| Crystal | Symmetry | Method | Result |
|---|---|---|---|
| RaAc2MnS5 | I4/mcm | r2SCAN+rVV10 | electrons per atom (filled shells, Mn 3d) 5.4; band centre from the valence band top (filled shells, Mn 3d) -2.45 eV; electrons per atom (filled shells, Ac 6d) 1.8; electrons per atom (filled shells, Ac 5f) 0.5; band centre from the valence band top (filled shells, Ac 5f) -2.79 eV; electrons per atom (filled shells, S 3p) 4.9 |
| Ti₃Rh₂ | #123 | DFT-r2SCAN | electrons per atom (filled shells, Ti 3d) 2.8; band centre from the Fermi level (filled shells, Ti 3d) -2.10 eV; electrons per atom (filled shells, Rh 4d) 8.3; band centre from the Fermi level (filled shells, Rh 4d) -3.61 eV |
| MgCo₆As₃P | #187 | DFT-r2SCAN | electrons per atom (filled shells, P 3p) 3.7; band centre from the Fermi level (filled shells, P 3p) -5.93 eV |
| TiTaO4 | Cmm2 | r2SCAN+U | electrons per atom (filled shells, Ti 3d) 2.1; band centre from the valence band top (filled shells, Ti 3d) -3.60 eV; electrons per atom (filled shells, Ta 5d) 2.3; band centre from the valence band top (filled shells, Ta 5d) -6.59 eV; electrons per atom (filled shells, O 2p) 4.9; band centre from the valence band top (filled shells, O 2p) -5.23 eV |
| Bi₂CuIrO₈ | #65 | r2SCAN+U | electrons per atom (filled shells, Ir 5d) 6.4; band centre from the Fermi level (filled shells, Ir 5d) -4.29 eV; electrons per atom (filled shells, O 2p) 4.9; band centre from the Fermi level (filled shells, O 2p) -3.85 eV |
| Fe₃PdAs₄ | #6 | DFT-r2SCAN | electrons per atom (filled shells, Fe 3d) 6.8; band centre from the Fermi level (filled shells, Fe 3d) -2.66 eV; electrons per atom (filled shells, Pd 4d) 9.1; band centre from the Fermi level (filled shells, Pd 4d) -4.06 eV; electrons per atom (filled shells, As 4s) 1.7; band centre from the Fermi level (filled shells, As 4s) -11.89 eV |
| ordered CsSn₀.₂₅Ge₀.₇₅Cl₃ | #229 | r2SCAN+rVV10 | electrons per atom (filled shells, Cs 5p) 6.0; band centre from the valence band top (filled shells, Cs 5p) -9.01 eV; electrons per atom (filled shells, Sn 5s) 1.8; band centre from the valence band top (filled shells, Sn 5s) -5.95 eV; electrons per atom (filled shells, Sn 5p) 1.4; electrons per atom (filled shells, Ge 4s) 1.9 |
| La₄RhInGe₄ | #12 | DFT-r2SCAN | electrons per atom (filled shells, La 5d) 2.1; band centre from the Fermi level (filled shells, La 5d) -2.18 eV; electrons per atom (filled shells, La 4f) 0.2; band centre from the Fermi level (filled shells, La 4f) -1.56 eV; electrons per atom (filled shells, Rh 4d) 8.3; band centre from the Fermi level (filled shells, Rh 4d) -2.46 eV |
| Ba2LuO3Br | P4/nmm | DFT-r2SCAN | electrons per atom (filled shells, O 2p) 5.2; band centre from the valence band top (filled shells, O 2p) -1.45 eV; electrons per atom (filled shells, Br 4p) 5.7; band centre from the valence band top (filled shells, Br 4p) -2.29 eV |
| KNa2Zn2F7 | I4/mmm | DFT-r2SCAN | electrons per atom (filled shells, K 3p) 6.0; band centre from the valence band top (filled shells, K 3p) -11.02 eV; electrons per atom (filled shells, Zn 3d) 10; band centre from the valence band top (filled shells, Zn 3d) -3.20 eV; electrons per atom (filled shells, F 2p) 5.8; band centre from the valence band top (filled shells, F 2p) -2.70 eV |
| SrAl₂Si₂ | #62 | DFT-r2SCAN | electrons per atom (filled shells, Al 3p) 2.1; band centre from the Fermi level (filled shells, Al 3p) -4.36 eV; electrons per atom (filled shells, Si 3p) 3.4; band centre from the Fermi level (filled shells, Si 3p) -2.89 eV |
| Ta2Co3Ga | P63/mmc | DFT-r2SCAN | electrons per atom (filled shells, Ga 4p) 2.8; band centre from the Fermi level (filled shells, Ga 4p) -3.71 eV |
| CrMn₂ | #164 | DFT-r2SCAN | electrons per atom (filled shells, Cr 3d) 5.0; band centre from the Fermi level (filled shells, Cr 3d) -2.49 eV; electrons per atom (filled shells, Mn 3d) 5.6; band centre from the Fermi level (filled shells, Mn 3d) -3.49 eV |
| RbMoO(PO₄)Cl | #129 | r2SCAN+U | electrons per atom (filled shells, O 2p) 4.9; band centre from the valence band top (filled shells, O 2p) -3.98 eV; electrons per atom (filled shells, Cl 3p) 5.7; band centre from the valence band top (filled shells, Cl 3p) -1.66 eV |
| C₁₉H₁₆FeOS | #1 | r2SCAN+rVV10 | electrons per atom (filled shells, O 2p) 4.1; band centre from the valence band top (filled shells, O 2p) -5.41 eV; electrons per atom (filled shells, S 3p) 3.8; band centre from the valence band top (filled shells, S 3p) -4.30 eV |
| SrMgPd₂Ge₂ | #164 | DFT-r2SCAN | electrons per atom (filled shells, Pd 4d) 9.4; band centre from the Fermi level (filled shells, Pd 4d) -3.59 eV; electrons per atom (filled shells, Ge 4s) 1.6; band centre from the Fermi level (filled shells, Ge 4s) -8.71 eV; electrons per atom (filled shells, Ge 4p) 3.4; band centre from the Fermi level (filled shells, Ge 4p) -2.86 eV |
| Rb2Au3Tl | Pmma | DFT-r2SCAN | electrons per atom (filled shells, Rb 4p) 6.0; band centre from the Fermi level (filled shells, Rb 4p) -12.58 eV; electrons per atom (filled shells, Au 5d) 9.8; band centre from the Fermi level (filled shells, Au 5d) -4.14 eV; electrons per atom (filled shells, Tl 6s) 1.5; band centre from the Fermi level (filled shells, Tl 6s) -6.51 eV |
| K₂BaAcF₈ | #119 | DFT-r2SCAN | electrons per atom (filled shells, Ac 5f) 0.4; band centre from the Fermi level (filled shells, Ac 5f) -0.86 eV; electrons per atom (filled shells, F 2p) 5.6; band centre from the Fermi level (filled shells, F 2p) -0.76 eV |
| Mg₄Pd₂CuAg | #166 | DFT-r2SCAN | electrons per atom (filled shells, Pd 4d) 9.7; band centre from the Fermi level (filled shells, Pd 4d) -3.14 eV; electrons per atom (filled shells, Cu 3d) 9.9; band centre from the Fermi level (filled shells, Cu 3d) -3.02 eV; electrons per atom (filled shells, Ag 4d) 9.9; band centre from the Fermi level (filled shells, Ag 4d) -5.55 eV |
| HgMn(SeO₄)₂ | #12 | r2SCAN+U | electrons per atom (filled shells, O 2p) 4.9; band centre from the valence band top (filled shells, O 2p) -3.73 eV |
| antimony telluride (Sb₂Te₃) | #164 | r2SCAN+rVV10 | electrons per atom (filled shells, Sb 5s) 1.9; band centre from the valence band top (filled shells, Sb 5s) -9.17 eV; electrons per atom (filled shells, Sb 5p) 2.7; electrons per atom (filled shells, Te 5s) 1.9; band centre from the valence band top (filled shells, Te 5s) -11.37 eV; electrons per atom (filled shells, Te 5p) 4.3 |
| CuZn₂SeO₆ | #15 | r2SCAN+U | electrons per atom (filled shells, O 2p) 5.0; band centre from the valence band top (filled shells, O 2p) -3.31 eV |
| ScTiP2 | R-3m | DFT-r2SCAN | electrons per atom (filled shells, Sc 3d) 1.9; electrons per atom (filled shells, Ti 3d) 2.9; band centre from the Fermi level (filled shells, Ti 3d) -2.94 eV; electrons per atom (filled shells, P 3p) 4.0; band centre from the Fermi level (filled shells, P 3p) -3.61 eV |
| Cu₂NiPaO₆ | #15 | r2SCAN+U | electrons per atom (filled shells, Cu 3d) 9.2; band centre from the valence band top (filled shells, Cu 3d) -3.55 eV; electrons per atom (filled shells, Ni 3d) 8.1; band centre from the valence band top (filled shells, Ni 3d) -3.37 eV; electrons per atom (filled shells, Pa 6d) 1.5; band centre from the valence band top (filled shells, Pa 6d) -4.14 eV |